Calculated properties

Task: estimate the r²SCAN+U+rVV10 shifted to the HSE06 gap result for MnIn2Br6Cl2 (C2/m).
Answer: energy at which direct absorption first reaches 1 per micrometre 3.74 eV, calculated offset of the absorption onset above the band gap 0.34 eV, energy at which direct absorption first reaches 10 per micrometre 4.49 eV, direct-transition absorption coefficient α(589 nm) 0.00 per μm and theoretical maximum power conversion efficiency of a 0.5 μm thick solar cell from direct absorption 0.4 %

Q: What does r²SCAN+rVV10 give for Rb4Au2BiP (Amm2)?
A: The electron DOS effective mass is 0.51 mₑ, the electron effective density of states (Nc) at room temperature is 9.2e+18 cm⁻³, the spacing of the two lowest CBs is 0.11 eV, the effective mass of a hole (m*h) is 1.8 mₑ, the m*_DOS,h is 1.7 mₑ and the effective valence band density of states (300 K) is 5.7e+19 cm⁻³.

Q: What does r²SCAN give for Y3Ir2PtZn3 (P-62m)?
A: The CIELAB lightness is 79, the redness (a*) is 4, the b* is 3 and the CIELAB chroma C* is 5.

Task: estimate the r²SCAN result for PdAu6Al2 (C2/m).
Answer: reflectance at 450 nm 52 %, reflectance at 550 nm 59 %, reflectance at 633 nm 71 % and reflectance at 650 nm 73 %

Q: What does r²SCAN give for Ca2BiF (P4/nmm)?
A: The E above hull is 63 meV/atom, the E_coh per atom is 4.03 eV atom⁻¹, the mass density is 5.28 g cm⁻³ and the formation energy with SOC is -2.181 eV atom⁻¹.

Q: What does r²SCAN give for La4Pt2Ga5 (P2/m)?
A: The mean Bader atomic volume of lanthanum is 22.8 Å^3, the mean Bader atomic volume of platinum is 25.6 Å^3 and the mean Bader atomic volume of gallium is 24.8 Å^3.

Task: estimate the r²SCAN+U result for Ba2NiRuO6 (P63/mmc).
Answer: E_f -2.04 eV atom⁻¹

Q: What does r²SCAN+rVV10 give for C9H12O5 (P-1)?
A: The B/G ratio is 2.05, the longitudinal sound velocity is 3.93 km s⁻¹, the transverse sound velocity is 2.14 km s⁻¹, the average sound velocity is 2.38 km s⁻¹, the Debye temperature is 353 K and the theoretical minimum κL is 1.1 W/(m·K).